DFT results

r²SCAN+rVV10 run on C2 BaTi2O5(10-1) on P-4m2 InGaP2(100) [zincblende (110)] finished: separation work = 1.05 J m-2, shortest distance across the interface = 2.16 angstrom, interface dipole potential = -0.39 eV
r²SCAN+rVV10 run on Ir(001) on top of C(0001) (graphite type) (remark: this method failed its lab check) finished: ideal work of separation (W_sep) = 0.70 J m-2, effective work of adhesion min(W_sep, 2γ_metal) = 0.70 J m-2, contact angle (CA) = 143 degrees
r²SCAN+rVV10 run on Sr(111) on top of rock salt-structured ScN(001) (remark: this method failed its lab check) finished: ideal work of separation (W_sep) = 0.65 J m-2, effective work of adhesion min(W_sep, 2γ_metal) = 0.65 J m-2, contact angle (CA) = 59 degrees
r²SCAN+rVV10 run on I4/mmm VNi₃(001) on an Ibam SiS₂(010) substrate (remark: this method failed a lab check: work of separation) finished: separation work = 2.21 J m-2